Calculated properties

r2SCAN+rVV10 gives wurtzite AlN doped with 8.33% Sb on the cation sites (stress-free, Al44Sb4N48 SQS supercell, one configuration, monodomain) (remark: not checked against measurements) an elastic tensor component C11 of 354 GPa, an elastic tensor component C12 of 137 GPa, an elastic tensor component C13 of 99 GPa, an elastic tensor component C33 of 351 GPa and an elastic tensor component C44 of 94 GPa.
LDA on r2SCAN+rVV10 geometries gives a shorted capacitor of polar (Pca21) Hf0.5Zr0.5O2 (001) between Mo(110) electrodes (8 cation planes thick, ordered alloy, bcc Mo strained to fit the film, abrupt single-domain model, polarization counted from cubic fluorite, with Nb in place of all the outermost cations and 1/2 O added for each outermost cation at its top interface, polarized away from the top interface) (remark: not checked against measurements) a top-interface n-type SBH change from its stoichiometric value of 0.44 eV.
hybrid DFT (HSE06) gives In on the Sb site in orthorhombic Sb2Se3 in Pnma, #62 (4c site, 5 selenium neighbours, average distance 2.84 Å, chemical potentials fixed at the pure-element values) (remark: not checked against measurements) a formation energy ΔEf with the Fermi level at the center of the bandgap of -0.47 eV, a thermodynamically stable charge state at EF = E_VBM + Eg/2 of 0.00 e and a ΔEf(q = 0) with the Fermi energy at the VBM of -0.47 eV.
r2SCAN+rVV10 gives the band of the antisymmetric C-H stretch of CH3 bonded to O (the lower in wavenumber of 2 such; 2 modes per cell) at the reacting site after the step Si-H* + Si(nPr)(OMe)3 → Si-Si(nPr)(OMe)2* + MeOH on H-terminated Si(100)-(2×1) (one H per dimer atom) (simulation cell of 1.2 nm²) (remark: the product may have lower forms) a harmonic wavenumber of the lowest mode in the band of 3040 cm⁻¹ and a highest harmonic frequency in the band of 3048 cm⁻¹.
LAK on r2SCAN geometries gives an In atom (bonded to 5 O and 1 H; to 6 O without the defect; 2.22 Å from the defect) at an O vacancy holding one H (charge +1; as H on metal; the missing O was bonded to 3 In and 1 Ga; nearest metals Ga at 1.8 Å, In at 2.2 Å, In at 2.3 Å, In at 2.3 Å and In at 3.4 Å) in amorphous In-Ga-Zn oxide (In:Ga:Zn = 5:1:3) (remark: such values missed their lab check, which had only other elements; a learned potential made the glass) a ¹¹⁵In nuclear quadrupole coupling constant (C_Q) of 259 MHz.
ωB97M-V/C-PCM//B3LYP-D4 predicts that the reaction of the OH⁻ ion with Ge(SiH3)(OH)2-H (a cluster model of SiGe) in water that breaks the Ge-H bond (1 M etchant, 3 more waters treated explicitly, associative channel) (remark: this method missed its lab check) has a Gibbs free energy of the product complex relative to the separated reactants at 25 °C of -15.8 kJ mol⁻¹.
PBE0-D3(BJ) on r2SCAN+rVV10 geometries predicts that the reaction Ta-O + H2 → Ta-H + H-O of one molecule with one Ta-O bond in glassy Ta2O5 (one representative bond, d(Ta–O) = 2.05 Å, forming ∠Ta–O–Ta = 108° and 124°, attacked Ta bound to 6 O, leaving O to 3 Ta) (remark: a learned potential made the glass; reducing the cations instead may be far more favourable; the attacked bond doesn't fully break; a higher saddle may lie on the way) has a calculated E_LUMO − E_HOMO at Γ for the TS cell of 5.08 eV.
DFT (r2SCAN) gives an O atom (bonded to 2 In and 1 Ga; 2.65 Å from the defect) at an O vacancy (charge +2; the missing O was bonded to 3 In and 1 Ga; nearest metals In at 2.2 Å, Ga at 2.3 Å, In at 2.5 Å, In at 2.6 Å and Ga at 3.8 Å) in amorphous In-Ga oxide (In:Ga = 1:1) (remark: such values missed their lab check; a learned potential made the glass) a ¹⁷O C_Q of 6.42 MHz and an asymmetry parameter of the nuclear quadrupole interaction of 0.10.
hybrid DFT (HSE06) predicts that an adatom of S on the S face on free-standing monolayer WSSe (Janus 2H) has an equilibrium charge state at midgap of 0.00 e and a lone stable charge state of 0.00 e.
PBE0-D3(BJ)/SMD//B3LYP-D4 with 12 explicit outer waters gives the aqueous equilibrium [Zn(SO4)(H2O)5] + SO4²⁻ ⇌ [Zn(SO4)2(H2O)4]²⁻ + H2O (ligand, in any protonation state: sulfate) (remark: the same calculation in ωB97M-V/SMD missed its lab check; the method's mean absolute error on like measurements is 2.2 log units) a log10 of the stability constant at 25 °C of 2.0.
HSE06 on r2SCAN geometries gives the intrinsic stacking fault on (111) in cubic GaP in F-43m, #216 (ε∥ = −2% (biaxial, in-plane, tension positive), repeat distance 44 Å) (remark: not checked against measurements) a calculated bandgap of the fault-free crystal of 2.064 eV.
DFT (r2SCAN) predicts that Ti-doped polar orthorhombic HfO2 (Pca2₁) with Ti on 3.12% of cation sites (stress-free, Hf31TiO64 SQS supercell, one configuration) (remark: not checked against measurements) has a BH of 210 GPa and a shear modulus (Voigt–Reuss–Hill average) of 116 GPa.
RPBE//rev-vdW-DF2 predicts that *TiHF → *TiF + *H on the N/Ti-terminated TiN(100) facet (remark: this method puts whole depositions too far uphill) has a ΔrE for separately adsorbed species of 1.05 eV.
ωB97M-V//ωB97X-D3(BJ) predicts that the gas-phase dissociation CH2⁻ → CH + H⁻ (remark: not checked against measurements) has a dissociation energy at 0 K of 4.18 eV.
rev-vdW-DF2//r2SCAN+rVV10 predicts that tricarbonyl(cycloheptatriene)molybdenum adsorbed on bare Mo(110) (1.12 nm² cell) (remark: this method missed its lab check on desorption; the adsorbed molecule has a nearly broken bond) has a molecular E_ads, negative for exothermic adsorption of -5.33 eV.
scalar-relativistic r2SCAN predicts that an isolated system of two neutral indium atoms (lowest electronic state identified) has an energy of the highest occupied orbital at an internuclear distance of 0.35 Å of -5.00 eV, an energy of the highest occupied orbital at an internuclear distance of 0.4 Å of -4.97 eV, an energy of the highest occupied orbital at an internuclear distance of 0.45 Å of -5.40 eV, an energy of the highest occupied orbital at an internuclear distance of 0.5 Å of -6.19 eV, an energy of the highest occupied orbital at an internuclear distance of 0.6 Å of -4.44 eV and an energy of the highest occupied orbital at an internuclear distance of 0.7 Å of -4.16 eV.
DFT (r2SCAN) gives an In atom (bonded to 5 O; 3.86 Å from the defect) at an O vacancy (charge +2; the missing O was bonded to 2 In and 1 Ga; nearest metals In at 1.9 Å, In at 2.5 Å, Ga at 2.7 Å, Ga at 3.4 Å and In at 3.8 Å) in low-density a-InGaZnO4 model with ρ = 4.75 g·cm⁻³ (remark: not checked against measurements; a learned potential made the glass; without the cell's charged background, about 0.2 eV higher per unit of positive charge; with the core hole its sign may differ) a ΔEB(In 1s, initial state) with respect to the pristine-film In average of 0.30 eV and a ΔEB(In 1s, initial state) with respect to the same site in the defect-free cell of 0.27 eV.
r2SCAN+rVV10 gives the reaction O-H* + (O)2Zr(C5H5)(NMe2)* → (O)3Zr(C5H5)* + HNMe2 (later ligand exchange; following O-H* + ZrCp(NMe2)3 → O-Zr(C5H5)(NMe2)2* + HNMe2 and then O-H* + O-Zr(C5H5)(NMe2)2* → (O)2Zr(C5H5)(NMe2)* + HNMe2; the grafted Zr is bonded to three O of the surface) on monoclinic ZrO2(-111) ALD starting surface with 4.5 bridging hydroxyls (OH) per nm² (surface supercell of 1.33 nm²) (remark: this method missed its lab check on barriers) an activation energy Ea of 1.09 eV, an energy barrier of the reverse surface reaction, from adsorbed products of 0.70 eV and an energetic span of the reaction path, desorption included (largest rise from any state to a later one) of 1.47 eV.
HSE06 ΔSCF on r2SCAN+rVV10 geometries predicts that a surface Ti atom (bonded to 5 O, and to S of the adsorbate; 1.6 Å below the adsorbate-free surface's top heavy atom) beside intact adsorbed EtSH on TiO2(001) (anatase, hydroxylated, terminal OH at 4.7 nm⁻²) (θ = 0.78 nm⁻²) (remark: its lab check passed, but had no case like this; the real surface's full reconstruction is left out; less sure for a transition metal in a compound) has a Ti 2p3/2 BE shift from the substrate signal of -0.29 eV.
LAK on r2SCAN geometries gives an O atom (bonded to 4 In at 2.10 to 2.23 Å) in non-crystalline In2O3 (non-defective cell, melt-quench realization 3) (remark: such values missed their lab check; a learned potential made the glass) a ¹⁷O C_Q of 2.41 MHz.
HSE06 ΔSCF on r2SCAN+rVV10 geometries gives an F atom (bonded to Zr; accepting an H bond from O; one of 3 alike) of intact adsorbed ZrF4 on (0001)-oriented α-Al2O3 with its surface hydroxylated to 15.3 bridging OH per nm² (θ = 0.73 nm⁻²) (remark: not checked against measurements) a F 1s core-level shift with respect to Zr-bound F in gaseous ZrF4 of -4.19 eV.
r2SCAN+rVV10 predicts that a 180° ferroelectric domain wall lying in the (10-10) plane of wurtzite Al0.500Sc0.250Ga0.250N (zigzag inversion domain boundary (IDB*), single random configuration of 216 sites) has an avg. Al bond length, mid-domain of 1.904 Å, an avg. Sc bond length, mid-domain of 2.076 Å, an avg. Ga bond length, mid-domain of 1.958 Å, a mean bond length of Al at the wall of 1.899 Å, a mean bond length of Sc at the wall of 2.079 Å and a mean bond length of Ga at the wall of 1.952 Å.
r2SCAN+rVV10 gives the reaction Zn(CH3)2(g) → ZnCH3* + CH3* (dissociative adsorption; ZnCH3 goes to the P atom and CH3 to the In atom) at two top atoms that surface each other across a trough (bare In and bare P) on adsorbate-free InP(110) (surface supercell of 1.47 nm²) (remark: not checked against measurements) an E_ads of the unreacted molecule (negative = bound) of -0.99 eV and an energy of reaction, from isolated reactants to product of -0.91 eV.
TASK on r2SCAN+rVV10 geometries gives the short-circuited ZrN(111)/wz-Al0.75Sc0.25N(0001)/ZrN(111) heterostructure with each electrode terminated by its Zr plane (8 cation layers thick, ordered alloy with minority cations in zigzag chains, rock-salt ZrN strained to match the film, abrupt interfaces, single domain) (remark: not checked against measurements; a band edge is near the Fermi level in r2SCAN+rVV10, so carriers may spill into the film) an out-of-plane electric field in the film (negative when opposite to the polarization) of 7.9 MV/cm.
harmonic transition-state theory on RPBE//rev-vdW-DF2 gives CH2NH2* dissociation to CHNH2* + H* at the (10-11) surface of ruthenium a log₁₀ of the forward rate constant kf (s⁻¹) at 200 °C of 10.2, a log₁₀ of the forward rate constant kf (s⁻¹) at 300 °C of 10.7, a log₁₀ of the forward rate constant kf (s⁻¹) at 400 °C of 11.1 and a base-10 logarithm of the per-site reverse rate constant in s⁻¹ at 300 °C and unit coverages of 7.1.
r2SCAN+rVV10 predicts that an N atom (bonded to N and O) of intact adsorbed N2O on clean (-111)-oriented monoclinic HfO2 surface (θ = 0.76 nm⁻²) has a N-N bond distance of 1.12 Å, a N–O bond length of 1.19 Å and a z coordinate relative to the highest non-hydrogen atom of the slab without adsorbate of 1.9 Å.
PBE0-D3(BJ) on r2SCAN+rVV10 geometries predicts that the reaction Zn-O + H2O → Zn-OH + H-O of one molecule with one Zn-O bond in glassy Zn2SiO4 (lowest among the bonds of this kind examined) (remark: the same calculation in r2SCAN+rVV10 missed its lab check on reaction energies; a learned potential made the glass; the search is unsure in glasses with a metal; includes a settling of the glass itself) has an energy change on reaction, starting from the free gas and the gas-free glass (negative when favoured) of -1.48 eV.
DFT (r2SCAN) predicts that a Ga atom (bonded to 4 O; to 5 O without the defect; 3.67 Å from the defect) at interstitial H (charge +1; as a hydroxyl; nearest metals In at 2.5 Å, In at 2.8 Å, In at 2.9 Å, In at 3.1 Å and In at 3.1 Å) in amorphous In-Ga-Zn oxide (In:Ga:Zn = 3:1:1) (remark: such values missed their lab check; a learned potential made the glass) has a ⁷¹Ga quadrupolar coupling constant C_Q of 15.7 MHz and an asymmetry parameter of the nuclear quadrupole interaction of 0.23.
optB88-vdW//rev-vdW-DF2 gives the reaction Rh(acac)3* → Rh(CH3C(O)CHC(CH2)O)(acac)2* + H* on Rh(111) precovered with 15.9 Si per nm² (1.57 nm² cell, acac: acetylacetonate) (remark: this method puts whole depositions too far uphill) a ΔrE for separately adsorbed species of -1.42 eV.
r2SCAN+rVV10 gives the reaction P-O + NH3 → P-NH2 + H-O of one molecule with one P-O bond in borophosphosilicate glass with a 3:2:14 molar ratio of boron to phosphorus to silicon (model composition Si28B6P4O75) (transition-state structure at a typical bond of length 1.57 Å, where the P under attack has 4 O neighbors and the departing O has 1 P and 1 Si, at 138° to the bond) (remark: the glass is a bond-switching model; the highest of 2 saddles; the H passes by way of another atom; a higher saddle may lie on the way) a net atomic charge on the attacked P (Bader) of 3.66 e, a q_Bader(leaving O) of -1.57 e, a QTAIM charge of the molecule's N atom of -1.43 e and a partial charge (Bader) on the transferred H of 0.57 e.
LAK on r2SCAN geometries gives an O atom (bonded to 1 Ga and 3 Zn at 1.89 to 2.19 Å) in amorphous multicomponent oxide with In, Ga and Zn cations in a mole ratio of 1:1:2 (non-defective cell, melt-quench realization 2) (remark: such values missed their lab check; a learned potential made the glass) a ¹⁷O C_Q of 2.33 MHz.
optB88-vdW//rev-vdW-DF2 gives the elementary step CH3N(CH3)CH2CH2NCH3* + * → CH3N(CH3)CH2CH2NCH2* + H* on CoSi2(111) with Si termination (remark: not checked against measurements) a ΔrE for separately adsorbed species of 0.43 eV.